Simulation summary

HISS predicts that RbCaBrI2 [P21/m] has a computed energy gap of 5.38 eV.